Calculated properties

When the point defect B_C in Si₃CGe₂ (I4̄m2) (1-in-5 replacement) is calculated with DFT (PBEsol), the substitution energy is -0.96 eV.

We ran SevenNet-0 (machine-learned potential) on the point defect N_O (next to 1 Al and 2 Nb) in aluminium niobate (Cmmm) (1-in-16 replacement) and found that its substitution energy is 4.44 eV.

When the point defect Hf_Nb in ScSi₂NbO₈ (I4̄m2) (1-in-4 replacement) is calculated with DFT (PBEsol) (remark: doubtful: two programs disagree under PBEsol), the substitution energy is -0.58 eV.

We ran DFT (LDA) on Hf substituting for Pt in a sheet of PtSe2 (1 in 12) (remark: doubtful: it includes the strain energy of another functional's geometry) and found that its substitution energy is -2.17 eV.

We ran DFT (PBE) on Si substituting for Al in InAlGa2Sb4 (Pmm2) (1 in 4) (remark: doubtful) and found that its substitution energy is 1.24 eV.

When S substituting for N (site 3 of 4) in Sc5InN6 (P2/m) (1 in 12) is calculated with DFT (PBEsol) (remark: doubtful: it includes the strain energy of another functional's geometry), the substitution energy is 1.19 eV.

When the point defect F_O in YAuO₂ (P6₃/mmc) (1-in-16 doping, with -1.5% equibiaxial strain parallel to (0001)) is calculated with DFT (PBE), the substitution energy is 0.89 eV.

We ran LAK on the point defect Au_Pt (site 2 of 4) in Pt₄NiSi₅ (P3m1) (1-in-12 replacement) (remark: doubtful: it includes the strain energy of another functional's geometry) and found that its substitution energy is 1.56 eV.

We ran DFT (r2SCAN) on the point defect Sb_Nb (site 1 of 2) in NbSiC₂ (P3m1) (1-in-8 replacement) and found that its substitution energy is 3.58 eV.

When the point defect Ag_Mg (site 1 of 2) in magnesium sulphide (P6₃mc) (1-in-16 replacement) is calculated with DFT (PBEsol), the substitution energy is 3.77 eV.

When C substituting for N (site 5 of 8) in Ge3Si3N8 (Cc) (1 in 16) is calculated with SevenNet-0 (machine-learned potential), the substitution energy is 2.91 eV.

We ran r2SCAN+SOC on Y substituting for K in KCuH3 (I4/mcm) (1 in 8) and found that its substitution energy is -2.27 eV.